DFT results

According to DFT-HSE06, Cu4O3 [I41/amd] (remark: doubtful: it includes the strain energy of another functional's geometry) has a ΔH$_f$ of -0.64 eV per atom.